DFT results

At the r²SCAN level, K$_2$TlCdF$_5$ (Immm) shows an energy spacing of the two uppermost valence bands of 0.11 eV. According to r²SCAN+rVV10, KNaS3 (Cmc21) has an energy spacing of the two uppermost valence bands of 0.03 eV. At the r²SCAN level, K$_4$V$_2$O$_7$ (potassium pyrovanadate) (C2/m) shows an energy spacing of the two uppermost valence bands of 0.07 eV. According to r²SCAN+rVV10, Sr$_2$SiSe$_2$S$_2$ (P2$_1$/m) has an energy spacing of the two uppermost valence bands of 0.45 eV. According to r²SCAN, BaMg$_5$As$_4$ (P$\bar{3}$m1) has an energy spacing of the two uppermost valence bands of 0.17 eV. According to r²SCAN+rVV10, C$_{10}$H$_6$Ag$_2$N$_{10}$O$_6$ (C2/c) has an energy spacing of the two uppermost valence bands of 0.00 eV. At the r²SCAN+rVV10 level, Na$_2$ZnHf$_2$Se$_6$ (C2/m) shows an energy spacing of the two uppermost valence bands of 0.00 eV. At the r²SCAN+rVV10 level, Cd3(C4O4)2(OH)2 (C2/m) shows an energy spacing of the two uppermost valence bands of 0.00 eV. According to r²SCAN, Ca2OClF (C2/m) has an energy spacing of the two uppermost valence bands of 0.00 eV. According to r²SCAN+rVV10, Hg$_3$BeSe$_4$ (I$\bar{4}$2m) has an energy spacing of the two uppermost valence bands of 0.00 eV. At the r²SCAN+rVV10 level, SnCl$_4$·8H$_2$O (C2/c) shows an energy spacing of the two uppermost valence bands of 0.00 eV. At the r²SCAN level, Na2Cu2ThSe4 (C2/m) shows an energy spacing of the two uppermost valence bands of 0.40 eV. At the r²SCAN level, Ga4SnO8 (C2/m) shows an energy spacing of the two uppermost valence bands of 0.15 eV. At the r²SCAN+rVV10 level, LaYS$_3$ (lanthanum yttrium sulfide) (Pnma) shows an energy spacing of the two uppermost valence bands of 0.15 eV. According to r²SCAN+rVV10, BaAu$_2$SnSe$_4$ (C222$_1$) has an energy spacing of the two uppermost valence bands of 0.47 eV. According to r²SCAN+rVV10, CsCuBrCl (Cmcm) has an energy spacing of the two uppermost valence bands of 0.02 eV. According to r²SCAN, Ho4GaSbS9 (Aea2) has an energy spacing of the two uppermost valence bands of 0.00 eV. At the r²SCAN level, Na$_4$(AsO$_4$)(OH) (Pnma) shows an energy spacing of the two uppermost valence bands of 0.00 eV. At the r²SCAN+rVV10 level, C$_5$H$_8$ClN$_5$O$_6$ (P$\bar{1}$) shows an energy spacing of the two uppermost valence bands of 0.23 eV. According to r²SCAN+rVV10, Cs$_2$LaInBr$_6$ (P2$_1$/c) has an energy spacing of the two uppermost valence bands of 0.00 eV. According to r²SCAN+rVV10, SrZnSb (C2/m) has an energy spacing of the two uppermost valence bands of 0.55 eV. At the r²SCAN level, CaLa$_2$PtO$_6$ (P2$_1$/c) shows an energy spacing of the two uppermost valence bands of 0.00 eV. According to r²SCAN+rVV10, Cs$_2$SrH$_2$Cl$_2$ (I4/mmm) has an energy spacing of the two uppermost valence bands of 0.00 eV. According to r²SCAN, KAg$_2$ZnF$_5$ (Immm) has an energy spacing of the two uppermost valence bands of 0.16 eV. At the r²SCAN level, RbNa$_2$InF$_6$ (R3) shows an energy spacing of the two uppermost valence bands of 0.00 eV. At the r²SCAN+rVV10 level, ScCl$_3$ (scandium chloride) (R$\bar{3}$) shows an energy spacing of the two uppermost valence bands of 0.07 eV. At the r²SCAN level, Li$_7$Ca$_2$CuN$_4$ (Imm2) shows an energy spacing of the two uppermost valence bands of 0.06 eV. According to r²SCAN+rVV10, Fr2LiSbCl6 (Fm-3m) has an energy spacing of the two uppermost valence bands of 1.13 eV. According to r²SCAN+rVV10, C$_{13}$H$_{10}$BrClN$_2$PdS (P$\bar{1}$) has an energy spacing of the two uppermost valence bands of 0.07 eV. At the r²SCAN+rVV10 level, BSe$_2$ (boron diselenide) (P2$_1$/c) shows an energy spacing of the two uppermost valence bands of 0.10 eV. At the r²SCAN+rVV10 level, K$_2$CaZrSe$_4$ (P2/m) shows an energy spacing of the two uppermost valence bands of 0.13 eV. At the r²SCAN level, Ca11Si9As16 (P1) shows an energy spacing of the two uppermost valence bands of 0.36 eV.